compound	case	method	remark	result
a free-standing (001) film of 6 cation layers cut from polar orthorhombic (Pca21) ZrO2	polar axis c, 1×2 cell, with 2 × (OH⁻ added on the positive face and H⁺ added on the negative face), doped with 1 Al for Zr and 1 F for O per 53 Å² cell, dopants in the outermost cation layer at the polarization's negative face	r²SCAN+rVV10	not checked against measurements	mean Δ bond vector, doped vs undoped, cation layer 1 from the positive end of the polarization 0.00 Å; mean Δ bond vector, doped vs undoped, cation layer 2 from the positive end of the polarization 0.01 Å; mean Δ bond vector, doped vs undoped, cation layer 3 from the positive end of the polarization 0.02 Å; mean Δ bond vector, doped vs undoped, cation layer 4 from the positive end of the polarization 0.05 Å; mean Δ bond vector, doped vs undoped, cation layer 5 from the positive end of the polarization 0.16 Å; mean Δ bond vector, doped vs undoped, cation layer 6 from the positive end of the polarization 0.37 Å
freestanding (100)-oriented ZrO2 thin film 6 cation layers thick, cut from the ferroelectric orthorhombic Pca2_1 phase	polar c axis, 1×2 cell, bare, Sn-doped with 1 Sn replacing Zr per 51 Å² cell, dopants in the second cation layer	r²SCAN+rVV10	not checked against measurements	mean bond-vector displacement upon doping in cation plane 1 from the face nearest the dopants 0.08 Å; mean bond-vector displacement upon doping in cation plane 2 from the face nearest the dopants 0.12 Å; mean bond-vector displacement upon doping in cation plane 3 from the face nearest the dopants 0.04 Å; mean bond-vector displacement upon doping in cation plane 4 from the face nearest the dopants 0.01 Å; mean bond-vector displacement upon doping in cation plane 5 from the face nearest the dopants 0.01 Å; mean bond-vector displacement upon doping in cation plane 6 from the face nearest the dopants 0.00 Å
6-cation-layer (0001) free-standing slab of La2O3 in the hexagonal P-3m1 phase	indexed on a 3.9 × 3.9 × 6.1 Å cell, 2×2 supercell, clean, 1 Sc substituting for La per 53 Å² cell in the second cation layer	r²SCAN+rVV10	not checked against measurements	mean bond-vector displacement upon doping in cation plane 1 from the face nearest the dopants 0.40 Å; mean bond-vector displacement upon doping in cation plane 2 from the face nearest the dopants 0.37 Å; mean bond-vector displacement upon doping in cation plane 3 from the face nearest the dopants 0.12 Å; mean bond-vector displacement upon doping in cation plane 4 from the face nearest the dopants 0.06 Å; mean bond-vector displacement upon doping in cation plane 5 from the face nearest the dopants 0.04 Å; mean bond-vector displacement upon doping in cation plane 6 from the face nearest the dopants 0.04 Å